* Mo-doped Rh(100) (one substitutional dopant, site 1.8 Å below the surface): RPBE on rescaled rev-vdW-DF2 geometries (remark: the same calculation in rev-vdW-DF2 missed its lab check on pure metals) Mo-for-Rh substitution energy vs. solid molybdenum and rhodium -1.24 eV, segregation energy E_seg with respect to the same type of site at a depth of 3.7 Å (negative if this site is favoured) -0.46 eV
* amorphous In-Zn oxide (In:Zn = 1:2), O atom (neighbours Zn at 1.91 Å (which has 4 O), Zn at 1.95 Å (3 O), Zn at 1.97 Å (4 O), Zn at 2.11 Å (4 O); 2.5 Å from the defect) at an O vacancy holding two H (charge +1; as two H on metals; the missing O was bonded to 1 In and 3 Zn; nearest metals Zn at 1.7 Å, In at 1.9 Å, Zn at 2.2 Å, Zn at 2.7 Å and In at 3.2 Å): LAK on r2SCAN geometries (remark: a learned potential made the glass; this form is never the stable one in HSE06) ¹⁷O a_iso -26.5 MHz, smallest-magnitude principal component of the oxygen-17 hyperfine interaction -12.0 MHz, ¹⁷O hyperfine coupling Ayy (intermediate-magnitude principal value) -12.4 MHz, ¹⁷O hyperfine principal value (largest in magnitude) -55.2 MHz
* AlN(0001) with three OH and one H2O per four outermost Al atoms, one on each, Cl atom (no bond to the surface; accepting 3 H bonds from O) of reacted HfCl4 (split into Cl3Hf (on O) and Cl (with no bond to the surface)), at a coverage of 1.00/nm²: r2SCAN ΔSCF on r2SCAN+rVV10 geometries (remark: its lab check passed, but had no case like this; the slab has an unscreened polarization field; the surface is metastable, as it has a lower form; the slab's own field lowers the top's lines by roughly 0.55 eV against the substrate's; other products may be lower) BE(Cl 2p3/2) relative to E_vac of the surface prior to adsorption (single-line experimental calibration) 202.14 eV
* gas-phase ion-pair formation e⁻ + SiMe(OH) → Si(OH)⁺ + CH3⁻ + e⁻: ωB97M-V//ωB97X-D3(BJ) (remark: not checked against measurements) thermodynamic energy threshold E_thr at 0 K 9.60 eV
* InAs in F-43m, P_As at the (110) APB, after a lateral shift from the ideal structure, charge state 0: HSE06 on r2SCAN geometries (remark: not checked against measurements) E_seg at the site nearest the fault plane, negative for binding 0.013 eV, minimum segregation energy among sites near the fault, negative if attractive -0.017 eV
* pseudomorphic Ru on Ir(100): r2SCAN+rVV10 (remark: this method missed its lab check on wetting) energy per atom to add ML 1, referenced to strain-free bulk metal (negative if wetting) 0.16 eV, energy change per atom on transferring metal from its unstrained bulk to monolayer 2 0.03 eV, energy change per atom on transferring metal from its unstrained bulk to monolayer 3 0.14 eV, energy per unit area to cover the bare substrate with one monolayer taken from the bulk metal 0.36 J m-2, energy released per atom on forming the first monolayer from free gas-phase atoms (positive if exothermic) 6.51 eV, burial energy per atom of the first monolayer, below the substrate's top layer -0.31 eV
* gas-phase reaction Mo(nPr)Cl5 → MoCl5 + nPr: PBE0-D3(BJ) length of the Mo-C bond to the dissociating ligand before dissociation 2.209 Å, summed Wiberg-Mayer bond order to the departing ligand 0.75, relaxed stretching force constant of the bond being broken 135 N/m, q_Bader(leaving ligand) in the reactant 0.11 e, vertical electronic dissociation energy (unrelaxed fragments) 179 kJ mol⁻¹
* WC in P-6m2, random substitution of carbon by nitrogen, c = 2.9/100 per lattice site, or 6% relative to C sites only: r2SCAN on PBEsol geometries g(EF), electronic density of states per atom at the Fermi level 0.095 states/(eV atom)